| Crystal | Case | Theory | Remark | Gibbs free energy of the reactant complex relative to the separated reactants at 25 °C [kJ/mol] | Free energy of activation from the separated reactants to the first transition state at 25 °C (In–O bond formation with 2 hydrogen transfers) [kJ/mol] | Intermediate free energy referenced to the free reactants (bond not yet broken, entering group other than water bonded to the metal, 25 °C) [kJ/mol] | Gibbs free energy of the product complex relative to the separated reactants at 25 °C [kJ/mol] |
|---|---|---|---|---|---|---|---|
| the aqueous oxidation of the In-As bond of In(OH)2(H2O)-AsH2 (a cluster model of InAs) by H2O2 | 6 further explicit waters, etchant at 1 mol/L, multistep oxidation | ωB97M-V/C-PCM//B3LYP-D4 | this method missed its lab check; includes the metal's uptake of water; the metal may hold too few waters | -38.2 | -5.3 | -28.0 | -291.4 |